Simulation summary

1. oxygen vacancy, amorphous InGaZnO₄, 3 K/ps cooling, avg. over sites: HISS + transition-state theory with r2SCAN prefactors (remark: a learned potential made the glass; not checked against measurements) order of magnitude (log10) of the per-second rate of the vacancy's lowest-barrier move at 100 °C, charge state +2 2.0, order of magnitude (log10) of the per-second rate of the vacancy's lowest-barrier move at 250 °C, charge state +2 5.2, order of magnitude (log10) of the per-second rate of the vacancy's lowest-barrier move at 400 °C, charge state +2 6.9